InPtMg2Sr (I4mm, No. 107), V_{Sr}^0, periodic cell with 25 atoms | DFT-r2SCAN | avg. 1NN radial relaxation around the defect (+ outward, − inward) -0.358 angstrom | maximum displacement of a host atom from its unrelaxed position 1.560 angstrom
Bi6TeO12 (R-3, No. 148), Ge_{Bi}, Ge doping level: 16.7% | r2SCAN+D3(BJ)-ATM | calculated largest gap near EF 1.196 eV | calculated energy gap between occupied and unoccupied states 1.196 eV
A15 PdTi3, Cd_{Pd}, 1-in-8 replacement | r2SCAN+SOC | substitution energy E_sub 1.4 eV
AgK2Br5 (I4mm, No. 107) | DFT-r2SCAN | harmonic mean of the directional hole effective masses 0.294 mₑ
BaO6Cl2(010) surface (Fdd2, No. 43), 10.0 Å thin film | r2SCAN+rVV10 | conduction band minimum below the vacuum level 1.5 eV
AgW7 (Cmmm, No. 65) | r2SCAN-L (remark: doubtful: it includes the strain energy of another functional's geometry) | ΔEf 0.2 eV atom⁻¹
Si5C7 (Pmm2), P substituting for Si (site 4 of 5), 1 in 20 | DFT-PBEsol | substitution energy E_sub 1.2 eV
PtRhMo(110) surface (I4mm, No. 107), 9.7 Å thin film | DFT-r2SCAN | vacuum work function 4.8 eV